Simulation summary

hexagonal tungsten monocarbide [P-6m2], tin diffusing by the vacancy mechanism, on the W sublattice, in a pair with one W vacancy / r2SCAN meta-GGA / Bader charge of Sn in the lowest-energy configuration 1.29 e / local magnetic moment on Sn in the most stable configuration 0 Bohr magnetons / ΔV<sub>rel</sub> (ground state) 3.5 Å^3 / shortest Sn–C interatomic distance in the most stable configuration 2.33 Å / shortest Sn–W interatomic distance in the most stable configuration 2.94 Å
cubic barium metastannate [Pm-3m], cubic perovskite structure / r2SCAN meta-GGA / net Bader charge of Sn on the site with 6 O nearest neighbors 2.57 e / net Bader charge of O on the site with 2 Sn nearest neighbors -1.38 e / net Bader charge of Ba on the site with 12 O nearest neighbors 1.58 e
clean (010) face of orthorhombic NiSi (Pnma, shortest axis b), Sn atom (bonded to 4 N, and to Si and Ni of the surface) of intact adsorbed Sn(NMe2)4, adsorption density 0.44 nm⁻² / r2SCAN on r2SCAN+rVV10 geometries (remark: the thin slab distorts; the surface is metastable, as it has a lower form; at best metastable, as a reacted form is lower) / ground-state partial charge on Sn from Bader analysis 1.71 e / Sn Bader charge (core-hole state, incl. hole charge) 1.72 e / core-hole-induced increase in the adsorbate's Bader electron count (overestimates CT) 0.87
cubic ruthenium monosilicide [Pm-3m], tin at the silicon position / r2SCAN meta-GGA / Sn Bader charge 0.87 e / Sn magnetic moment 0 Bohr magnetons / trace of the relaxation volume tensor 8.8 Å^3 / minimum Sn-Ru distance 2.61 Å / minimum Sn-Si distance 2.96 Å
cubic tungsten mononitride [Pm-3m], one extra Sn atom, on a W site, having kicked out the W atom / r2SCAN meta-GGA / Sn Bader charge 1.48 e / Sn magnetic moment 0 Bohr magnetons / trace of the relaxation volume tensor 12.7 Å^3 / minimum Sn-N distance 2.12 Å
interstitial Sn in H-free amorphous SiOC at 9% C, charge +1 e, most stable site in each amorphous cell, cell-averaged / r2SCAN meta-GGA (remark: the glass is a bond-switching model) / net Bader charge of Sn 1.00 e / total magnetic moment 1 Bohr magnetons
hydroxylated wz-ZnO(0001) (5.6 μ-OH nm⁻²), Sn atom (in C7H19N2Sn; bonded to 2 N and C, and to 2 O of the surface) of the adsorbed product of the step O-H* + Sn(iPr)(NMe2)3 → O-Sn(iPr)(NMe2)2* + HNMe2, adsorption density 0.92 nm⁻² / r2SCAN on r2SCAN+rVV10 geometries (remark: the slab has an unscreened polarization field; the product may have lower forms) / ground-state partial charge on Sn from Bader analysis 2.07 e / Sn Bader charge (core-hole state, incl. hole charge) 2.26 e / core-hole-induced increase in the adsorbate's Bader electron count (overestimates CT) 0.34